diamond cubic Si in Fd-3m, interstitial Mn, charge +1, spin 2, about C3v symmetry, nucleus: Si with 4 Si at 2.35 to 2.36 Å, 4.53 Å from the atom with the most spin, mean of 6 alike by hybrid DFT (HSE06) (remark: the isotropic part lacks core polarization) => eigenvalue of A(²⁹Si) closest to zero -1.97 MHz, ²⁹Si hyperfine parameter A_2 (principal values ordered by magnitude) -2.07 MHz, ²⁹Si principal hyperfine coupling constant of largest magnitude -2.89 MHz